Simulation summary

At the revTPSS level, MoO₅W (I4mm) shows a mean density of states in a window of roughly ±0.2 eV centred on EF of 0.377 states/eV per atom.
At the PBE level, Ag2PdSn (Pmm2) shows a mean density of states in a window of roughly ±0.2 eV centred on EF of 0.367 states/eV per atom.
At the PBE+D3(BJ) level, AlInSe₂Te (Cm) shows a mean density of states in a window of roughly ±0.2 eV centred on EF of 0.137 states/eV per atom.
At the LDA level, Al₂C₂Ti₃Y₃ (P4mm) (biaxial ε∥ = +1.5%, (100) plane) shows a mean density of states in a window of roughly ±0.2 eV centred on EF of 0.711 states/eV per atom.